Calculated properties

Q: What does LDA give for Fe$_3$NiSi$_4$ (space group R3)?
A: The atomic volume is 10.5 Å^3/atom.